At the DFT-PBEsol level, BaF4Pd [I4/mcm] (element: F) shows an average ¹⁹F absolute shielding σ_iso of 570 ppm and a spread of ¹⁹F σ_iso over crystallographic sites of 0 ppm.